First-principles data

initially bare tetragonal SrTiO3(001), TiO2-ended, after replacing 7.4 O per nm² by S, 1.21 nm² cell; r2SCAN+rVV10 (remark: a rebuilt layer, which a real surface needn't reach); mean Bader charge before the modification (lifted surface Ti bonded to 3 S of the added atoms): 2.29 e; mean Bader charge after the modification (lifted surface Ti bonded to 3 S of the added atoms): 1.92 e; mean length of the intact back bonds to O before the modification (lifted surface Ti bonded to 3 S of the added atoms): 1.863 Å; mean length of the intact back bonds to O after the modification (lifted surface Ti bonded to 3 S of the added atoms): 1.818 Å